Calculated properties

orthorhombic ordered In0.75Ga0.25As (Amm2), Al substitutional on Ga, 1/4 substitution
functional: GGA-PBEsol
ΔE_sub: -0.3 eV

trigonal Nb2C (P-3m1), Zr substitutional on Nb, 1/18 substitution
functional: MS-PBEl
electronic DOS in a window of about ±0.4 eV centered on the Fermi energy: 0.493 states/eV per atom

orthorhombic Ta3N5
functional: HISS+SOC
calculated widest DOS gap near the Fermi level E_F: 2.889 eV
calculated electronic gap between occupied and empty levels: 2.889 eV

tetragonal CaPd2Au4(101) surface (I4/mmm), 4.2 Å thin film
functional: r2SCAN+SOC
remark: doubtful: it includes the strain energy of another functional's geometry
surface energy σ: 1.3 J m-2

SrPbH6 (R-3)
functional: GGA-PBEsol
electronic DOS in a window of about ±0.4 eV centered on the Fermi energy: 0.093 states/eV per atom

tetragonal LaRhNiSnAs (P4/nmm), neutral B at an interstitial site, cell size N_atoms = 30
functional: HSE12
electronic DOS in a window of about ±0.4 eV centered on the Fermi energy: 0.367 states/eV per atom

KHgSe, (001)-oriented film, ~7 Å thick, indexed on the ordered crystal's axes, outermost K replaced by Cs
functional: HSE06@PBE
calculated direct gap E_g,dir: 1.802 eV

CdBr2 (R-3m), sheet, 3 layers
functional: HSE06+D3
calculated direct gap E_g,dir: 4.237 eV
harmonic mean of the directional hole effective masses: 1.317 mₑ

orthorhombic FePtCu (Imm2)
functional: HSE
net magnetization: 1.2 μB/atom

ThCl4 (I41/a), (100) surface, 6.4 Å film
functional: HISS
remark: doubtful: the cells may differ in a second way, such as a distortion that only some of them made, so their differences needn't come from the stated change
calculated direct gap E_g,dir: 6.649 eV

tetragonal KTlCl2 (P4/mmm), Sr substitutional on K, 1/8 substitution
functional: PBEsol+D3
ΔE_sub: -0.2 eV

Ti3WAl2 (P4/mmm), Cr substituting for W, 1 in 4
functional: optB88-vdW
remark: doubtful: it includes the strain energy of another functional's geometry
ΔE_sub: 0.2 eV

2H-BaNiO3 (P63/mmc), Ir substituting for Ni, 1 in 6
functional: GAM
net magnetic moment of the simulation cell (spin only): 1 Bohr magnetons
maximum local spin moment: 0.779 Bohr magnetons

rhombohedral KCuCl2(11-20) surface (R-3m), 9.7 Å thin film
functional: r²SCAN
ionization potential (IP): 5.3 eV

triclinic SrAs2Se4 (P1)
functional: HSE
calculated energy band gap: 1.7 eV

monoclinic ordered Ge0.3125Si0.6875 (Cm), B substitutional on Si (site 11 of 11), 1/22 substitution
functional: r²SCAN
a-axis length: 25.37 Å
unit-cell parameter b: 3.844 Å
lattice constant c: 6.692 Å
average distance from the dopant site to its 4 nearest neighbors: 2.112 Å
relative change in mean atomic volume: -2.690 %

cubic IrPtSi(110) surface (F-43m), 8.0 Å thin film
functional: GGA-PBEsol
vacuum work function: 5.2 eV

monoclinic ordered Cd0.5Zn0.5In2O4 (C2/m), neutral vacancy on the In sublattice (6-fold site), cell size N_atoms = 28
functional: r²SCAN
average nearest-neighbor outward relaxation at the defect site: 0.195 Å
maximum host-atom displacement: 0.319 Å

Zr2TaNb3N2 (Imma)
functional: PET-OMat-S (machine-learned potential)
mean atomic volume: 16 Å3/atom

rhombohedral SrCaNI (R3m), Sc substitutional on Ca, 1/7 substitution
functional: r²SCAN
a-axis length: 3.881 Å
lattice constant c: 22.47 Å
average distance from the dopant site to its 3 nearest neighbors: 2.161 Å
relative change in mean atomic volume: -1.687 %

BaPt2InSn (P21/m), (010) surface, 4.7 Å film
functional: HSE
calculated energy band gap: 0.0 eV

monoclinic TiSn3S4Se4 (Pm), Bi substitutional on Sn (site 3 of 3), 1/6 substitution
functional: rVV10
electronic DOS in a window of about ±0.4 eV centered on the Fermi energy: 0.391 states/eV per atom

HfB (Cmcm)
functional: optB86b-vdW
electronic DOS in a window of about ±0.2 eV centered on the Fermi energy: 0.540 states/eV per atom
Fermi-surface average of v_F: 4.193 10⁵ m/s

ScCuZnAl (F-43m), Mn substituting for Sc, 1 in 8
functional: PBEsol+DMFT
largest persistent d-electron local moment in the paramagnet: 3.444 Bohr magnetons
highest instantaneous on-site magnetic moment of the d electrons: 3.576 Bohr magnetons